First-principles data

Within r²SCAN, Bi3AgO4Cl2 (Amm2) is found to have a m*_h,a of 2.5 m0 and an effective mass of holes in the b direction of 5.1 m0.
C6H17BClN (P2_1) was studied in r2SCAN+rVV10, where its DOS effective mass m_d* of the conduction band equals 1.2 m0, its effective density of states for electrons at T = 300 K equals 3.3e+19 cm^-3, its CB1–CB2 separation equals 0.37 eV, its hole eff. mass equals 12 m0, its valence band DOS mass equals 14 m0 and its 300 K effective density of valence-band states N_V equals 1.3e+21 cm^-3.
InPt4La2Sb3 (P-4m2) was studied in r²SCAN, where its L* (CIELAB colour) equals 75, its CIE 1976 a* coordinate equals -3, its CIELAB yellow-blue coordinate b* equals 6 and its chroma C* equals 7.
Within r²SCAN, Sr3AgGa2 (Cmmm) is found to have an atomic volume of 29.3 Å^3/atom.